{"formula": "Mn4GaAl", "sg": "P-1", "xc": "r2SCAN", "remark": "without LO-TO splitting", "highest zone-center phonon frequency [cm⁻¹]": 315}
{"formula": "weberite-type La3TaO7", "case": "p-type conduction", "xc": "r2SCAN + spin-orbit coupling", "Seebeck coefficient at 600 K (doping 1e+18 per cm³) [μV/K]": 724, "Seebeck coefficient at 600 K (doping 1e+19 per cm³) [μV/K]": 525, "Seebeck coefficient at 600 K (doping 1e+20 per cm³) [μV/K]": 328, "Seebeck coefficient at 600 K (doping 1e+21 per cm³) [μV/K]": 139}
{"formula": "BaNiIrO6", "sg": "P312", "xc": "r2SCAN+U", "mean phonon frequency (Ba) [cm-1]": 92, "mean phonon frequency (Ni) [cm-1]": 349, "mean phonon frequency (Ir) [cm-1]": 192, "mean phonon frequency (O) [cm-1]": 452}
{"formula": "SrTe2F10", "sg": "C2/c, monoclinic", "case": "p-type conduction", "xc": "HSE06 + spin-orbit coupling", "Seebeck coefficient at 900 K (doping 1e+18 per cm³) [μV/K]": 818, "Seebeck coefficient at 900 K (doping 1e+19 per cm³) [μV/K]": 620, "Seebeck coefficient at 900 K (doping 1e+20 per cm³) [μV/K]": 421, "Seebeck coefficient at 900 K (doping 1e+21 per cm³) [μV/K]": 223}
{"formula": "triclinic bismuth orthotantalate", "case": "300 K", "xc": "r2SCAN", "lattice thermal conductivity within one 100 nm grain (a) [W/(m K)]": 1.7, "lattice thermal conductivity within one 100 nm grain (b) [W/(m K)]": 1.6, "lattice thermal conductivity within one 100 nm grain (c) [W/(m K)]": 2.2}
{"formula": "BaSeF", "sg": "C2/m", "case": "at 300 K", "xc": "r2SCAN+rVV10", "lattice thermal conductivity (a) [W/(m K)]": 2.8, "lattice thermal conductivity (b) [W/(m K)]": 3.1, "lattice thermal conductivity (c) [W/(m K)]": 2.1}
{"formula": "Ca2TiWO6", "sg": "P2_1/c, monoclinic", "xc": "r2SCAN+U and HSE06", "highest polar longitudinal frequency [cm-1]": 689}
{"formula": "dolomite calcium magnesium dicarbonate", "sg": "R-3, rhombohedral", "xc": "r2SCAN", "electron Frohlich coupling": 5.30, "electron polaron binding [meV]": 351, "electron polaron mass [m_e]": 8.7, "hole Frohlich coupling": 12.0, "mean longitudinal polar phonon [meV]": 62}